Calculated properties

the reaction HfH(cyclo[CCHCHCHCH])Cp(NH)* → HfH(cyclo[CCHCHCHCH])(NH)* + (Cp)* on Hf/N-terminated HfN(100)
functional: rev-vdW-DF2
remark: the saddle has no imaginary mode on a rigid slab; the barrier may be too low, as DFT didn't follow the whole path
stretched Hf-C bond length in the TS geometry (bond breaking): 2.98 Å
net QTAIM charge on the adsorbate in the transition state: -1.51 e
E_ZPE(TS) − E_ZPE(IS): -0.02 eV